Simulation summary

Calculations on the precursor complex of the gas-phase Mo(CO)5 + C6H5OH reaction yielding MoH(OC6H5)(CO)5 (singlet; second reactant: a molecular model of a phenolic hydroxyl; surface modeled: an oxidised carbon mask, or a resist) with ωB97M-V//ωB97X-D3(BJ) (remark: not checked against measurements) yield a 298 K enthalpy referenced to the isolated reactants of -83.6 kJ mol⁻¹.

Calculations on ScPt2Sn (space group Fm-3m) (r2SCAN structure) with hybrid DFT (HSE06) (remark: the lattice has imaginary phonons at 295 K in one or more functionals) yield an average carrier speed at the Fermi level of 8.17 ×10⁵ m/s.

Calculations on one H2 molecule in BSG dielectric containing four boron atoms per 15 silicon atoms (represented by Si30B8O72) (at one cell's lowest site, centred 2.86 Å from the nearest atom of the undisturbed glass, closest contact H to O 2.61 Å, at rest) with r2SCAN+rVV10 (remark: the glass is a bond-switching model) yield a sum of the net Bader charges of the molecule's atoms of 0.00 e, a bond length of the molecule of 0.746 Å, a displacement of the most displaced atom of the amorphous host of 0.05 Å and a strain energy stored in the glass of 0.00 eV.

Calculations on the Σ41 (443)[1-10] symmetric tilt grain boundary in fcc Cu with RPBE (remark: the same calculation in r2SCAN missed its lab check; a lower structure may exist; may depend on the cell's size) yield a γGB of 0.510 J m⁻².

Calculations on the gas-phase reaction Hf(CH3)2Cp2 + SiH(OSiH3)3 → HfH(CH3)2Cp + Si(OSiH3)3(cyclo[CHCHCHCHCH]) (second reactant: a molecular model of a hydride; surface modeled: silica) with ωB97X-D3(BJ) yield a Hf-H bond length in the first product (bond formed by the reaction) of 1.88 Å, a Hf–H Mayer bond order in the first product (new bond) of 0.96, a q_Hirshfeld(Hf) in product 1 of 0.61 e, a Si-C bond length in the second product (bond formed by the reaction) of 1.87 Å, a Mayer bond order of the second product's new silicon–carbon bond of 0.98 and a Hirshfeld atomic charge of silicon at the reaction centre in the second product of 0.56 e.

Calculations on a 4-layer stack of H-MoTe2 in AbA BcB CbC BaB stacking (sites lettered from the bottom, anions in capitals) with DFT (LDA) (remark: not checked against measurements) yield a vdW gap d_vdW between layers 1 and 2 from the bottom (atomic plane to atomic plane) of 3.336 Å, a vdW gap d_vdW between layers 2 and 3 from the bottom (atomic plane to atomic plane) of 3.291 Å and a vdW gap d_vdW between layers 3 and 4 from the bottom (atomic plane to atomic plane) of 3.339 Å.

Calculations on an O atom (bonded to 3 Ga; 3.11 Å from the defect) at an O vacancy holding two H (charge +2; as one H on metal and a hydroxyl; the missing O was bonded to 1 In and 2 Ga; nearest metals In at 2.0 Å, Ga at 2.2 Å, Ga at 2.2 Å, Ga at 3.2 Å and In at 3.3 Å) in amorphous In-Ga-O with In:Ga = 1:1 with HSE06 on r2SCAN geometries (remark: such values missed their lab check; a learned potential made the glass; the structure isn't a minimum in HSE06) yield a nuclear quadrupole coupling constant C_Q of ¹⁷O of 4.46 MHz.

Calculations on the reaction 1/2 O2(g) → O(surface) on Al(110) slab, initially bare, with O surface coverage of 8.9 atoms per square nanometre (0.90 nm² cell) with r2SCAN+rVV10 (remark: this method missed its lab check; a rebuilt layer, which a real surface needn't reach) yield an avg. reaction energy, zero to current coverage of -4.80 eV and an average reaction energy from 6.7 per nm² to this coverage of -5.04 eV.